Computed values

Crystal & Space group & Case & Functional & Remark & Hole mass (harmonic mean over directions) [m_e] \\
\hline
Ru4GeSi3 & R3 & - & r2SCAN meta-GGA & doubtful: the gap is so narrow that the bands may be inverted & 1.307 \\
K₂FCl & P4/mmm & - & PBE+D3(BJ) & doubtful & 3.915 \\
LiInO2 & P63/mmc & - & revPBE & doubtful & 1.872 \\
Sb₂Se₂Te & R3m & under biaxial strain of +2% in the (0001) plane, other dimensions fixed & PBE+D3(BJ) & doubtful: the gap is so narrow that the bands may be inverted & 0.166 \\
TiMg₂GeO₆ & R3 & +1.6% strain applied along the [0001] axis & DFT-LDA & - & 1.431 \\
NaICl₂ & R-3m & - & DFT (PBEsol) & - & 1.444 \\
AlLuGa₂O₆ & R3 & - & DFT (PBEsol) & - & 2.342 \\
VMn₂BiO₇ & Cm & +2% biaxial strain parallel to (001) & LAK & doubtful & 2.290 \\